Simulation summary

When ordered Sn$_{0.5}$Ge$_{0.5}$O$_{2}$ (110) [#65] (top layer O, then Ge, from the bulk band edges) is calculated with r2SCAN, the ionization potential is 8.04 eV.

We ran r2SCAN on Cd$_{2}$SnSiP$_{4}$ (101) [#82] (top layer a half layer of P, then Cd, P and Sn, from the bulk band edges) and found that its ionization potential is 5.01 eV.

We ran r2SCAN on Y$_{2}$ZnS$_{4}$ (121) [#62] (top layer a half layer of S, then S, a half layer of S and S, from the bulk band edges) and found that its ionization potential is 6.64 eV.

We ran HSE06 on BaAgSF (101) [#129] (top layer Ba, then AgF, from the bulk band edges) and found that its ionization potential is 3.46 eV.

When 6H-Ba$_{4}$Ta$_{2}$O$_{9}$ (0001) [#176] (top layer a half layer of Ba, then 3 O, from the bulk band edges) is calculated with HSE06, the ionization potential is 4.26 eV.

We ran HSE06 on Al$_{2}$SiTe (101) [#122] (top layer a half layer of Al, then Te, from the bulk band edges) and found that its ionization potential is 5.11 eV.

When the (11-20) surface of Rb6HgSe4 [P63mc] (ending in Rb over RbSe, from the bulk band edges) is calculated with r²SCAN+rVV10, the ionization potential is 2.94 eV.

When RuSbAs (011) [#31] (top layer a half layer of Sb, then As, from the bulk band edges) is calculated with HSE06, the ionization potential is 5.44 eV.

We ran HSE06 on KPdPS$_{4}$ (112) [#136] (top layer S, then a half layer of P and 2 S, from the bulk band edges) and found that its ionization potential is 6.30 eV.

When Li$_{8}$TaNb$_{7}$O$_{24}$ (10$\bar{1}$0) [#146] (top layer 4 O, then Li$_{4}$Nb$_{4}$O$_{4}$, from the bulk band edges) is calculated with HSE06, the ionization potential is 9.08 eV.

When Sn$_{2}$Nb$_{2}$O$_{7}$ (001) [#12] (top layer a half layer of Sn, then O, from the bulk band edges) is calculated with r2SCAN, the ionization potential is 4.84 eV.

When La$_{5}$MgRe$_{3}$O$_{16}$ (001) [#2] (top layer a half layer of La, then O, from the bulk band edges) is calculated with HSE06, the ionization potential is 4.89 eV.

When Mg$_{2}$CdZn$_{2}$Se$_{5}$ (010) [#44] (top layer MgSe, then MgSe, from the bulk band edges) is calculated with HSE06, the ionization potential is 6.24 eV.

When BaCaAg$_{2}$As$_{2}$ (0001) [#164] (top layer a half layer of Ba, then As, from the bulk band edges) is calculated with HSE06 (remark: The ionisation energy lies outside the usual range, so it may be wrong), the ionization potential is 1.20 eV.

We ran HSE06 on Bi$_{3}$SbSe$_{3}$ (001) [#11] (top layer BiSe$_{2}$, then 2 Bi, from the bulk band edges) and found that its ionization potential is 5.14 eV.

We ran r²SCAN+rVV10 on Rb$_{2}$AgCl$_{3}$ (100) [#62] (top layer Rb, then Cl, from the bulk band edges) and found that its ionization potential is 5.64 eV.

When the (0001) surface of SrIr2P2 [P3221] (ending in half a plane of Ir over P, from the bulk band edges) is calculated with r2SCAN, the ionization potential is 3.97 eV.

When ordered InAs$_{0.75}$P$_{0.25}$ (010) [#25] (top layer InP, then InAs, from the bulk band edges) is calculated with r²SCAN+rVV10, the ionization potential is 5.16 eV.

We ran r2SCAN on SrSbF$_{5}$ (011) [#57] (top layer F, then 2 F, from the bulk band edges) and found that its ionization potential is 7.17 eV.

When AgCd$_{2}$AlO$_{4}$ (110) [#121] (top layer AgAlO$_{2}$, then O, from the bulk band edges) is calculated with r2SCAN, the ionization potential is 5.70 eV.

When orthorhombic BaPuO$_{3}$ (100) (top layer 2 O, then BaO, from the bulk band edges) is calculated with r2SCAN, the ionization potential is 3.83 eV.

We ran r2SCAN on La$_{3}$AlCrS$_{7}$ (10$\bar{1}$) [#4] (top layer S, then S and La, from the bulk band edges) and found that its ionization potential is 4.60 eV.

When CrVO4-type InPO$_{4}$ (112) (top layer O, then O and O, from the bulk band edges) is calculated with HSE06, the ionization potential is 9.17 eV.

When Na$_{2}$AuBi (110) [#63] (top layer a half layer of Na, then Bi, from the bulk band edges) is calculated with r²SCAN+rVV10, the ionization potential is 3.40 eV.

When β-GeTe (110) (top layer GeTe, then GeTe, from the bulk band edges) is calculated with HSE06, the ionization potential is 4.33 eV.

When KCdCl$_{3}$ (001) [#62] (top layer Cl, then Cd, from the bulk band edges) is calculated with r²SCAN+rVV10, the ionization potential is 8.20 eV.

We ran HSE06 on the (10-12) surface of BaAgP [P63/mmc] (ending in AgP over 2 Ba, from the bulk band edges) and found that its ionization potential is 2.98 eV.

When the (010) surface of InPO4·2H2O [P21/c] (ending in H (out of OH2) over half a plane of O, OH (out of OH2) and PO, from the bulk band edges) is calculated with HSE06, the ionization potential is 8.71 eV.

When Cu$_{2}$CdGeSe$_{3}$S (010) [#8] (top layer CuSe, then CuSe, from the bulk band edges) is calculated with HSE06, the ionization potential is 6.15 eV.

When Cd$_{3}$TeS$_{2}$ (010) [#43] (top layer S, then Cd$_{2}$Te, from the bulk band edges) is calculated with HSE06, the ionization potential is 6.21 eV.

When RbCrV$_{2}$O$_{7}$ (100) [#13] (top layer a half layer of Rb, then O, from the bulk band edges) is calculated with HSE06, the ionization potential is 4.81 eV.

We ran r2SCAN on the (110) surface of Ba3Ga10GeO20 [C2/m] (ending in O over Ga and O, from the bulk band edges) and found that its ionization potential is 7.14 eV.